Calculated properties

Cs₄Si₂As₃P [Cm] / HSE06 / formation enthalpy -0.54 eV/atom
NaAlS₂ [P3̄m1] / PBEsol / formation enthalpy -1.23 eV/atom
ZrNb3C2N2 [P3m1] / r2SCAN / formation enthalpy -0.81 eV/atom
Sc₂Cu₂S₂TeSe [Cm] / MACE-MPA-0 (machine-learned potential) / formation enthalpy -1.12 eV/atom
Ga7P2As2Sb3 [R3m] / HSE06 / formation enthalpy -0.32 eV/atom
AgCuZnSiS₄ [I4̄] / SOGGA11 / formation enthalpy -0.34 eV/atom
Pb₂SiGe₂C [P3m1] / r2SCAN / formation enthalpy 0.62 eV/atom
Ba2Y2Ag2S4TeSe [Amm2] / PBEsol / formation enthalpy -1.57 eV/atom
VWSb₄ [Cm] / r2SCAN / formation enthalpy 0.08 eV/atom
Ge₅SSeTe₃ [R3m] / MACE-MPA-0 (machine-learned potential) (remark: doubtful: it relaxed to a cell whose proportions differ from the given one's by over 8%) / formation enthalpy -0.10 eV/atom
In₃GaAsSb₃ [R3m] / r2SCAN / formation enthalpy -0.25 eV/atom
TaW₃ [Cmcm] / r2SCAN+SOC / formation enthalpy -0.09 eV/atom